DFT results

According to WC, a (100) slab of CdHg2S3 (cadmium mercury sulfide) in Imm2 (6.2 Å thin film) has a calculated smallest direct gap of 1.384 eV.

At the SG4 level, Pd_Sn in ordered chalcopyrite zinc tin phosphide (site fraction 1/8) (remark: doubtful) shows a substitution energy of 1.20 eV.